{"formula": "CdZn3Se3Te", "sg": "Pmm2", "case": "+5.4% shear strain between [010] and [100]", "xc": "LDA", "calculated energy gap [eV]": 0.40}
{"formula": "GaAlAs2", "sg": "Pmc21", "xc": "GW (G₀W₀@PBE)", "calculated lowest direct band-gap energy E_dir [eV]": 1.824}
{"formula": "SrSc2TiO6", "sg": "P4/mmm", "case": "on the lattice of SrAl2TiO6", "xc": "r2SCAN", "calculated lowest direct band-gap energy E_dir [eV]": 0.189}
{"formula": "Zr2GeSiO8", "sg": "P3m1", "xc": "PBEsol", "ΔEf [eV/atom]": -2.63}
{"formula": "CoPtGeSi", "sg": "P21", "xc": "r2SCAN", "remark": "doubtful: it includes the strain energy of another functional's geometry", "ΔEf [eV/atom]": -0.21}
{"formula": "ZrAsBr", "case": "isolated sheet, +2.4% uniaxial strain in its plane, at right angles to a shortest lattice vector", "xc": "PW91", "remark": "doubtful", "IP [eV]": 5.26}
{"formula": "SnSi5N8", "sg": "Pm", "xc": "GFN1-xTB (tight binding)", "calculated energy gap [eV]": 1.63}
{"formula": "TiSiO4", "sg": "Cmmm", "case": "-2.25% uniaxial strain along [100], other dimensions held", "xc": "RPBE", "calculated lowest direct band-gap energy E_dir [eV]": 1.142}
{"formula": "WS2", "case": "isolated sheet, +2% uniaxial strain in its plane, at right angles to a shortest lattice vector, other dimensions held", "xc": "r2SCAN", "IP [eV]": 5.84}
{"formula": "Pb2SSe", "case": "isolated sheet", "xc": "PBEsol", "remark": "doubtful", "IP [eV]": 4.32}
{"formula": "TaRu3", "sg": "R-3m", "xc": "PBEsol", "density of states within about 0.4 eV of the Fermi energy [states/eV per atom]": 1.115}
{"formula": "ZrMoN2", "sg": "P-3m1", "case": "P-3m1 order with 25% unlike pairs", "xc": "r2SCAN", "density of states within about 0.4 eV of the Fermi energy [states/eV per atom]": 0.341}